| Formula | Symmetry | Method | Remark | Photon energy at which absorption reaches 1 per μm [eV] |
|---|---|---|---|---|
| LaZnSbO | P4/nmm, no. 129 | r²SCAN+rVV10 with independent particles and HSE06's gap, where absorption reaches 1 per μm | 1.47 eV above the gap | 2.04 |